DFT-r2SCAN gives MgAgPdZn (Pmmm, no. 47) (remark: doubtful: the cell and its end members may not have kept one structure) a ΔH_mix relative to MgAg2Zn (P4/mmm) and MgPd2Zn (P4/mmm) of 20.72 meV/atom. LDA (VWN) gives Mg2Ag3PdZn2 (Fmmm) (remark: doubtful: it includes the strain energy of another functional's geometry) a ΔH_mix relative to MgAg2Zn (P4/mmm) and MgPd2Zn (P4/mmm) of 13.64 meV/atom.